Simulation summary

DFT-HSE06 predicts that La2WN4 (010) (No. 70) (film 13.3 angstroms in thickness) has an electron affinity of 2.65 eV.
TASK predicts that orthorhombic TlO4Cl (001) (No. 62) (film 3.7 angstroms in thickness) has an electron affinity of 1.40 eV.
HISS predicts that an atomically thin sheet of ordered Zr0.5Ti0.5I2 has an electron affinity of 3.72 eV.
DFT-PBEsol predicts that the (010) surface of Ga2S2Te (Cc) (13.9 Å film) has an electron affinity of 4.47 eV.
r²SCAN+D3(BJ) gives the (100) surface of Ba2HfSe4 (I4/mmm) (12.8 Å film) an electron affinity of 3.57 eV.
PBE0@PBE predicts that Ge6TeSe5 (010) (No. 8) (film 11.9 angstroms in thickness) has an electron affinity of 3.67 eV.
DFT-HSE06 gives SrSiV2O8 (10-10) (No. 147) (film 13.8 angstroms in thickness) an electron affinity of 4.81 eV.
DFT-r2SCAN gives In5GaP6 (100) (No. 5) (film 12.3 angstroms in thickness) an electron affinity of 3.87 eV.
DFT-HSE06 predicts that Rb2KTcO4 (100) (No. 82) (film 9.5 angstroms in thickness) has an electron affinity of 2.22 eV.
HSEsol predicts that the point defect Sn_Pb in a sheet of CaPb2O2Cl2 (1-in-10 replacement) (remark: doubtful) has an electron affinity of 2.97 eV.
DFT-r2SCAN gives ordered InSe0.5S0.5 (100) (No. 31) (film 10.1 angstroms in thickness) an electron affinity of 4.25 eV.
DFT-PBEsol predicts that the (010) surface of NaTmS2O8 (P21/m) (10.3 Å film) has an electron affinity of 6.91 eV.
DFT-PBEsol gives MgCd2STe2 (11-20) (No. 156) (film 8.8 angstroms in thickness) an electron affinity of 3.98 eV.
DFT-HSE06 gives the neutral point defect V_Zr in a sheet of zirconium monotelluride (ZrTe) (periodic cell with 36 atoms) (remark: doubtful) an electron affinity of 3.79 eV.
DFT-r2SCAN gives a (010) film of MgSiPAs (about 8 Å thick ({110} on the underlying tetragonal axes), with Sb for the outermost As) an electron affinity of 4.23 eV.
DFT-PBEsol predicts that HgGa4P4Se (11-20) (No. 160) (film 7.8 angstroms in thickness) has an electron affinity of 4.13 eV.
DFT-PBEsol predicts that the (010) surface of Cs2SrZn2Se4 (C2/m) (8.5 Å film) has an electron affinity of 2.61 eV.
r²SCAN+D3(BJ) predicts that an atomically thin sheet of Hf2TiSnS8 (No. 12) (number of layers: 2) has an electron affinity of 5.80 eV.
TM predicts that CaLaCuTe3 (010) (No. 11) (film 8.6 angstroms in thickness) has an electron affinity of 3.29 eV.
DFT-HSE06 predicts that PbSnSTe (010) (No. 11) (film 4.3 angstroms in thickness) has an electron affinity of 3.27 eV.
LAK gives a neutral Se vacancy (site 3 of 3) in a sheet of HfSnSSe3 (24-atom cell) (remark: doubtful) an electron affinity of 4.97 eV.
DFT-PBEsol predicts that LaAgOSe (100) (No. 129) (film 6.1 angstroms in thickness) has an electron affinity of 2.90 eV.
r²SCAN+D3(BJ) gives the (010) surface of Cu2HfS3 (P21/m) (9.1 Å film) an electron affinity of 4.72 eV.
DFT (LDA) gives an atomically thin sheet of CuAsF5 (No. 15) (1-layer-thick film) (remark: not the ground state; doubtful: the k-points may have missed a band edge, or a crossing of bands) an electron affinity of 7.74 eV.
DFT (LDA) predicts that the (001) face of silver(I) nitrate (AgNO3) (No. 18) (film 10.2 angstroms in thickness) has an electron affinity of 4.68 eV.
SCAN gives Al2SSe2 (100) (No. 44) (film 11.4 angstroms in thickness) an electron affinity of 3.72 eV.
DFT-HSE06 gives the (010) face of scandium dioxide (ScO2) (No. 12) (film 6.7 angstroms in thickness) an electron affinity of 1.35 eV.
HISS predicts that YHOSe (100) (No. 11) (film 15.4 angstroms in thickness) has an electron affinity of 2.48 eV.
vdW-DF-cx predicts that ordered Sc0.6Ga0.2Al0.2N (010) (No. 44) (film 8.8 angstroms in thickness) has an electron affinity of 3.14 eV.
DFT (LDA) gives the point defect Se_S in a sheet of YZnPS (1-in-8 replacement) an electron affinity of 5.42 eV.
DFT-r2SCAN predicts that ordered In0.8Ga0.2As0.8Sb0.2 (010) (No. 8) (film 8.6 angstroms in thickness) has an electron affinity of 3.87 eV.
DFT-PBEsol predicts that a (11-20) film of Cs2KI3 (about 10 Å thick ({110} on the underlying cubic axes)) has an electron affinity of 1.70 eV.